Computed values

- dissociation of Mo((CH3)3CN)* into Mo* and (CH3)3CN* on Si-terminated Mo3Si(110): harmonic transition-state theory on r2SCAN+rVV10//rev-vdW-DF2 (remark: the same calculation in rev-vdW-DF2 missed its lab check on barriers) 200 °C forward rate constant, log10(k/s⁻¹) -0.7, 300 °C forward rate constant, log10(k/s⁻¹) 1.7, 400 °C forward rate constant, log10(k/s⁻¹) 3.3, log10 kb (s⁻¹ per site, unit coverages) at 300 °C 6.7
- an isolated pair of neutral Na and Nb atoms, lowest electronic state found: scalar-relativistic r2SCAN HOMO eigenvalue at an interatomic distance of 0.2 Å -3.29 eV, HOMO eigenvalue at an interatomic distance of 0.25 Å -2.08 eV, HOMO eigenvalue at an interatomic distance of 0.3 Å -2.76 eV, HOMO eigenvalue at an interatomic distance of 0.35 Å -2.86 eV, HOMO eigenvalue at an interatomic distance of 0.4 Å -2.81 eV, HOMO eigenvalue at an interatomic distance of 0.45 Å -2.71 eV
- anion dissociation (YCl2(NCO)⁻ → YCl(NCO)⁻ + Cl, gas phase): ωB97M-V//ωB97X-D3(BJ) (remark: not checked against measurements) E_diss at 0 K 5.24 eV
- Al-terminated Al3Ti(110) surface with one Al atom at 4.0 Å depth replaced by Zn: r2SCAN+rVV10 on rescaled rev-vdW-DF2 geometries (remark: the same calculation in rev-vdW-DF2 missed its lab check on pure metals) ΔE_sub (Zn from Zn(s), Al to Al(s)) 0.60 eV
- bare, unpassivated (001) surface of the C54 polymorph of TiSi2, surface Ti atom (bonded to 7 Si, and to N and Ta of the adsorbate; 0.1 Å above the adsorbate-free surface's top heavy atom) beside reacted Ta(NtBu)(NEt2)3 (split into C12H29N3Ta (on Si and Ti) and C4H10N (on Si and Ti)), at a coverage of 0.64/nm²: r2SCAN+rVV10 (remark: the thin slab distorts; the surface is metastable, as it has a lower form; other products may be lower) smallest bonded Ti–Si distance 2.57 angstrom, d_max(Ti–Si) 2.81 angstrom, substrate–adsorbate bond distance d(Ti–N) 2.35 angstrom, substrate–adsorbate bond distance d(Ti–Ta) 3.32 angstrom
- amorphous InGaZnO4 (a-InGaZnO4), O atom (bonded to 1 In and 3 Zn; 2.98 Å from the defect) at an O vacancy (charge +2; the missing O was bonded to 1 Ga and 2 Zn; nearest metals Zn at 2.0 Å, Zn at 2.0 Å, Ga at 2.6 Å, Ga at 2.9 Å and In at 3.7 Å): r2SCAN meta-GGA (remark: not checked against measurements; a learned potential made the glass; includes a lasting rearrangement of the glass; without the cell's charged background, about 0.2 eV higher per unit of positive charge; with the core hole its sign may differ) initial-state O 1s core-level shift (CLS) from the mean O binding energy in the defect-free film 0.34 eV, O 1s binding energy shift in the initial-state approximation, relative to the same atom without the defect 0.24 eV
- inward diffusion of O at the Rh(100) surface, the most weakly bound atom of an adsorbed layer of 10.4 O atoms/nm² (6 per cell), with the others left on the surface, from its most stable site up to 2.15 Å deep to that 2.15 to 4.3 Å deep: BEEF-vdW + harmonic transition-state theory on rescaled rev-vdW-DF2 geometries and vibrations (remark: not checked against measurements; the layer reconstructs the surface, and other reconstructions may be lower) base-10 logarithm of the rate constant in s⁻¹ at 200 °C -11.0, base-10 logarithm of the rate constant in s⁻¹ at 300 °C -6.8, base-10 logarithm of the rate constant in s⁻¹ at 400 °C -3.8
- non-crystalline In-Zn oxide of metal composition In:Zn = 2:1, O atom (bonded to 3 In and 1 Zn; 3.33 Å from the defect) at an O vacancy holding two H (charge 0; as two H on metals; the missing O was bonded to 2 In and 2 Zn; nearest metals In at 2.1 Å, Zn at 2.2 Å, Zn at 2.3 Å, In at 2.3 Å and Zn at 3.3 Å): LAK on r2SCAN geometries (remark: such values missed their lab check; a learned potential made the glass) ¹⁷O NMR quadrupolar coupling parameter C_Q 0.85 MHz